DFT results

Crystal	System	Theory	Remark	Result
Cl-terminated Si(100)-(2×1), one Cl per surface dimer atom	tricarbonyl(trimethylenemethane)ruthenium adsorbed, 1.18 nm² cell	r2SCAN+rVV10	-	change in the cell's dipole moment on adsorption (positive if its positive end points outward) 0.11 e Å; zero-point vibrational energy correction to E_ads 0.01 eV; entropy of adsorption in the harmonic approximation at 250 °C and 1 bar -169 J/(mol K)
amorphous HfO2 with 6.7 OH per nm²	reaction MoCp2H2 → MoH(C5H5)2* + H* (MoCp2H2 = bis(cyclopentadienyl)dihydridomolybdenum), 1.19 nm² cell	rev-vdW-DF2//r2SCAN+rVV10	r2SCAN+rVV10 missed its lab check on barriers; from a constrained structure, not a true saddle; one patch of a glass that a learned potential made	reaction barrier from the adsorbed state 2.52 eV; energy of the transition state with respect to the separated reactants 1.42 eV